First-principles data

1. a free-standing (001) film of 3 cation layers cut from θ (C2/m) Al2O3, indexed on a 11.8 × 2.9 × 5.6 Å cell, bare: LDA on r2SCAN+rVV10 geometries (remark: not checked against measurements; it may have no barrier to the lower form; only metastable) surface energy (mean of both faces) 2.2 J/m^2, ΔE vs. bulk α (corundum, R-3c) 898.3 meV per cation, absolute value of the vacuum-level discontinuity across the film 0.59 eV
2. a free-standing (010) film of 6 cation layers cut from polar orthorhombic (Pca21) Hf0.5Zr0.5O2, polar axis c, Hf and Zr in alternate planes, at -3% biaxial strain, bare: r2SCAN on r2SCAN+rVV10 geometries (remark: not checked against measurements; it may have no barrier to the lower form; only metastable) surface energy (mean of both faces, relative to the equally strained crystal) 1.9 J/m^2, excess energy over the strain-free bulk monoclinic polymorph (P21/c) 647.3 meV per cation, absolute value of the vacuum-level discontinuity across the film 0.02 eV
3. free-standing β-Ga2O3 (001) slab (C2/m phase) with 6 cation layers, (2×1) cell, 1 × (O replaced by 2 Cl) on each face per 37 Å² cell, indexed on a 12.2 × 3.0 × 5.8 Å cell: one-shot HSE06 on r2SCAN+rVV10 orbitals and geometries (remark: not checked against measurements) surface energy (mean of both faces, relative to the crystal and free HCl and H2O at 0 K) 0.5 J/m^2, energy relative to the bulk β (C2/m) phase and free HCl and H2O at 0 K 93.0 meV per cation, surface reaction energy for HCl on the bare film, per O swapped for 2 Cl with H2O eliminated (negative if downhill) -2.249 eV, shift in bulk-based ionization potential from the bare-slab value (averaged over both surfaces) -1.22 eV
4. free-standing (111) slab of polar orthorhombic (Pca21) HfO2 with 6 cation layers, polar direction c, 45 Å² surface cell with 1 H⁺ attached to the negative face and 1 OH⁻ to the positive face: LDA on r2SCAN+rVV10 geometries (remark: not checked against measurements) surface energy (mean of both faces, relative to the crystal and free H2O at 0 K) 1.2 J/m^2, relative energy ΔE taking the bulk m-phase (P21/c) and isolated H2O at 0 K as zero 322.3 meV per cation, energy of the uncleaved crystal above the bulk monoclinic phase (space group P21/c) 48.6 meV per cation, ΔE_rxn per pair of charges added to the faces (clean-slab reference, H2O consumed, exothermic if negative) -3.014 eV
5. freestanding (010)-oriented antipolar Pbca ZrO2 thin film with a thickness of 6 cation layers, hkl relative to a 10.1 Å × 5.3 Å × 5.1 Å cell, unpassivated: one-shot HSE06 on r2SCAN+rVV10 orbitals and geometries (remark: not checked against measurements; it may have no barrier to the lower form; only metastable) surface energy (mean of both faces) 1.5 J/m^2, total energy relative to the bulk m-phase (P21/c) 465.9 meV per cation
6. Rh (rhodium) (space group Fm-3m), (3 3 -1) facet, unreconstructed (110) vicinal: LDA on rescaled PBEsol geometries (remark: not checked against measurements) surface energy 3.0 J/m^2
7. WSi2 (tungsten disilicide), (5 4 -3) facet, C11b, slightly misoriented from (110), unreconstructed: r2SCAN+rVV10 on rescaled PBEsol geometries (remark: not checked against measurements) surface energy 2.9 J/m^2